First-principles data

According to r2SCAN meta-GGA, Ca₂AgAu₄Ga₃ (P4̄m2) has an interband ε2 (0.5 eV) of 83, an interband ε2 (0.75 eV) of 44, an interband ε2 (1 eV) of 28, an interband ε2 (1.25 eV) of 23, an interband ε2 (1.5 eV) of 22 and an interband ε2 (2 eV) of 11.

At the r2SCAN meta-GGA level, Mg₅TiPt₆ (Immm) shows an interband ε2 (3 eV) of 13 and an interband ε2 (5 eV) of 6.2.

According to r²SCAN+rVV10, SrAu₂Bi₂ (I4/mmm) has an interband ε2 (3 eV) of 13 and an interband ε2 (5 eV) of 7.0.

According to r2SCAN meta-GGA, Ba₂MgSn₆ (P3̄m1) has an interband ε2 (0.5 eV) of 81, an interband ε2 (0.75 eV) of 42, an interband ε2 (1 eV) of 27, an interband ε2 (1.25 eV) of 23, an interband ε2 (1.5 eV) of 24 and an interband ε2 (2 eV) of 21.

At the r2SCAN meta-GGA level, Pd₅Pt₆Bi (Immm) shows an interband ε2 (3 eV) of 13 and an interband ε2 (5 eV) of 5.3.

At the r2SCAN meta-GGA level, Zr8Rh (I4/mmm) shows an interband ε2 (3 eV) of 13 and an interband ε2 (5 eV) of 9.5.

According to r2SCAN meta-GGA, Ca₂Pd₃Sn₂ (C2/m) has an interband ε2 (0.5 eV) of 57, an interband ε2 (0.75 eV) of 49, an interband ε2 (1 eV) of 31, an interband ε2 (1.25 eV) of 26, an interband ε2 (1.5 eV) of 20 and an interband ε2 (2 eV) of 12.

According to r2SCAN meta-GGA, FeCo₄Zn₂ (Cmmm) has an interband ε2 (0.5 eV) of 95, an interband ε2 (0.75 eV) of 42, an interband ε2 (1 eV) of 33, an interband ε2 (1.25 eV) of 21, an interband ε2 (1.5 eV) of 20 and an interband ε2 (2 eV) of 17.

At the r2SCAN meta-GGA level, Ca₂Rh₃PtSi₄ (P4̄m2) shows an interband ε2 (0.5 eV) of 88, an interband ε2 (0.75 eV) of 66, an interband ε2 (1 eV) of 42, an interband ε2 (1.25 eV) of 31, an interband ε2 (1.5 eV) of 21 and an interband ε2 (2 eV) of 9.7.

At the r2SCAN meta-GGA level, Ca₃Pd₂Ga₇ (R3̄m) shows an interband ε2 (0.5 eV) of 96, an interband ε2 (0.75 eV) of 67, an interband ε2 (1 eV) of 44, an interband ε2 (1.25 eV) of 30, an interband ε2 (1.5 eV) of 19 and an interband ε2 (2 eV) of 13.

At the r2SCAN meta-GGA level, CaPtZnSi₂ (I4̄m2) shows an interband ε2 (0.5 eV) of 23, an interband ε2 (0.75 eV) of 25, an interband ε2 (1 eV) of 26, an interband ε2 (1.25 eV) of 21, an interband ε2 (1.5 eV) of 11 and an interband ε2 (2 eV) of 9.9.

According to r2SCAN meta-GGA, V₂FeRh (P4/mmm) has an interband ε2 (3 eV) of 20 and an interband ε2 (5 eV) of 10.